First-principles data

tetragonal BaCaZn (space group P4/nmm, #129), Ag$_{Zn}$ defect, substituted fraction x = 1/8
functional: vdW-DF2
substitution energy E$_{sub}$: -0.14 eV

monoclinic Lu$_{4}$B$_{3}$C$_{4}$ (space group P2/m, #10), Se$_{C}$ defect (site 2 of 2), substituted fraction x = 1/16
functional: HSE06
remark: doubtful: the cells may differ in a second way, such as a distortion that only some of them made, so their differences needn't come from the stated change
substitution energy E$_{sub}$: 0.75 eV

orthorhombic NbVMo$_{2}$B$_{4}$ (space group Amm2, #38), Al$_{B}$ defect (site 1 of 3), substituted fraction x = 1/12
functional: r2SCAN+SOC
remark: doubtful: it includes the strain energy of another functional's geometry
substitution energy E$_{sub}$: 2.91 eV

cubic Hg$_{3}$ZnS$_{4}$ (space group P$\bar{4}$3m, #215), Cd$_{Zn}$ defect, substituted fraction x = 1/4
functional: r2SCAN
substitution energy E$_{sub}$: 0.29 eV

TiS (space group P-6m2), C substituting for S, 1 in 27
functional: PBEsol
substitution energy E$_{sub}$: 3.28 eV

rhombohedral Nb$_{2}$CSb (space group R$\bar{3}$m, #166), Ge$_{Sb}$ defect, substituted fraction x = 1/13
functional: optB88-vdW
remark: doubtful: it includes the strain energy of another functional's geometry
substitution energy E$_{sub}$: -0.10 eV

AgBiSBr2 (space group Cmcm), As substituting for S, 1 in 6
functional: LDA
remark: doubtful: it includes the strain energy of another functional's geometry
substitution energy E$_{sub}$: 1.32 eV

tetragonal SrCu$_{2}$AsSb (space group P4/nmm, #129), Bi$_{Sb}$ defect, substituted fraction x = 1/8
functional: PBEsol+D3
remark: doubtful: it includes the strain energy of another functional's geometry
substitution energy E$_{sub}$: 0.52 eV